DFT results

| crystal | space group | functional | result |
|---|---|---|---|
| Sr2Pt2Sn | C2/c | r2SCAN | density ρ 9.06 g/cc; formation energy with respect to competing phases -34 meV atom⁻¹; cohesive energy 4.60 eV per atom; DOS at the Fermi level 0.52 per eV per atom |
| (H3O)LiSO4 | R3 | HSE06 | calculated Eg 7.4 eV |
| Cs2Hf2O5 | C2/m | HSE06 | ΔEf -2.9 eV per atom |
| orthorhombic CsKPt | Pnma | r2SCAN | ΔEf -0.1 eV per atom |
| rhombohedral TiVCl6 | R-3 | r2SCAN+U | total magnetic moment per atom 0.4 μ_B/atom |
| monoclinic Ca2Ir2Si | C2/c | r2SCAN | density ρ 8.11 g/cc; cohesive energy 5.42 eV per atom; DOS at the Fermi level 0.226 per eV per atom |
| triclinic Ag5Mn4O10 | P1 | r2SCAN+U | total magnetic moment per atom 0.7 μ_B/atom |
| triclinic Ge4Te2SeS | P1 | PBE | average volume per atom 25 Å³/atom |
| orthorhombic KNaCuAs | Pmmn | r2SCAN | ΔEf -0.4 eV per atom |
| tetragonal CeCuOSe | P4/nmm | PBE | total magnetic moment per atom 0.2 μ_B/atom |
| tetragonal BaBeSi2Te6 | I4/mcm | HSE06 | calculated smallest direct gap 1.56 eV |
| Cs2SrSnI6 | P4/mmm | r2SCAN+rVV10 | density ρ 4.15 g/cc; formation energy with respect to competing phases 58 meV atom⁻¹; cohesive energy 3.00 eV per atom |
| monoclinic PCl5 | C2/m | r2SCAN+D4 | average volume per atom 25 Å³/atom |
| Ba3CoN3 | P63/m | PBEsol | calculated Eg 0.0 eV |
| Ca3B2O4F4 | C2 | r2SCAN+rVV10 | ΔEf -3.5 eV per atom |
| trigonal MgZrCl6 | P-31m | PBE | average volume per atom 28 Å³/atom |
| tetragonal Tl6SCl4 | P4/mnc | r2SCAN+rVV10 | average volume per atom 29 Å³/atom |
| orthorhombic ZnAl2Sb2Te | Imm2 | HSEsol | average volume per atom 29 Å³/atom |
| triclinic Na7NbSiSe8 | P1 | evGW0 from r2SCAN | evGW0 direct band gap 3.61 eV |
| monoclinic CsCr2F5 | C2/m | r2SCAN+U | average volume per atom 17 Å³/atom |
| Mn2IBr2F | Cm | r2SCAN+rVV10 | total magnetic moment per atom 0.0 μ_B/atom |
| Ni(NH3)2I2 | C2/m | r2SCAN+rVV10 | calculated Eg 1.4 eV |
| orthorhombic BaPd2Zn3 | Cmcm | r2SCAN | density ρ 7.57 g/cc; formation energy with respect to competing phases 18 meV atom⁻¹; cohesive energy 2.95 eV per atom; DOS at the Fermi level 0.32 per eV per atom |
| tetragonal Ta5W3Mo4N4 | P4mm | PBE | total magnetic moment per atom 0.0 μ_B/atom |